Computed values

[HSE06] baddeleyite-type HfO2, substitutional F impurity at the O site adjacent to a substitutional Ti impurity at the Hf site, charge -1, spin 1, on the O site with 3 Hf at a mean 2.08 Å, about C1 symmetry, nucleus: O with 3 Hf at 2.10 to 2.19 Å and 1 Ti at 2.23 Å, 2.23 Å from the atom with the most spin (remark: the sign means little, as η is near 1): quadrupole coupling eQVzz/h of ¹⁷O = 0.65 MHz, field-gradient asymmetry η = 0.99
[optB88-vdW//rev-vdW-DF2] the reaction SiF3* → SiF2* + F* on Co/Si-terminated CoSi2(110) (remark: the same calculation in rev-vdW-DF2 missed its lab check): activation barrier from the adsorbed reactant = 0.52 eV
[r2SCAN with HSE06 band edges + a polaron self-interaction correction] InAl3P4 [P-43m], substitutional Zr impurity at the In site, chemically ordered alloy (remark: less sure for a partly filled d or f shell; the host's gap may be too narrow; this method missed its lab check): transition level above valence band (+1/0) = 1.65 eV, transition level below conduction band (+1/0) = 0.76 eV
[PBEsol] wurtzite GaN with 16.7% In on the cation sublattice, (0001) layer under equibiaxial strain of +1%, one Ga40In8N48 special quasi-random cell, domain-wall-free polarity inversion through the h-BN-like layered structure (remark: the same calculation in r2SCAN+rVV10 missed its lab check; real films switch at far lower fields): intrinsic coercive field from the path's steepest slope (forward) = 38.9 MV/cm, intrinsic coercive field from the path's steepest slope (backward) = 38.8 MV/cm
[r2SCAN+rVV10] a-Al2O3 (7.2 OH/nm²), N atom (bonded to 2 C and Zr, and to Al of the surface) of intact adsorbed Zr(NEtMe)4, 0.45 nm⁻² coverage (remark: one small patch, and a learned potential made the glass; the surface is metastable, as it has a lower form; at best metastable, as a reacted form is lower; a bond of the surface opens): bond length N-C = 1.48 Å, bond length N-Zr = 2.34 Å, bond length N-Al (to the surface) = 1.96 Å, height above the adsorbate-free surface's top heavy atom = 0.2 Å
[ωB97M-V//ωB97X-D3(BJ)] product complex of the gas-phase abstraction TiCpCl3 + GeH3 → TiCpCl2 + GeH3Cl, S = 1/2 (remark: not checked against measurements): enthalpy at 298 K relative to the separated reactants = -122.5 kJ/mol
[DD-r2SCAN] rutile SnO2 [P42/mnm], N on O's site, net spin 2 μB at charge +1 and 1 μB at charge 0 (remark: one charge is never the lowest (negative U); such values missed their lab check): vertical emission energy if radiative (electron capture at charge +1) = 1.59 eV, vertical photoionization energy (hole release from charge +1) = 2.40 eV
[RPBE//rev-vdW-DF2] SiBr2CH3* decomposition to CH3* and SiBr2* over the Si-terminated (210) facet of HfSi (lattice parameters ordered b < c < a) (remark: not checked against measurements): reaction energy (each species adsorbed separately) = 1.05 eV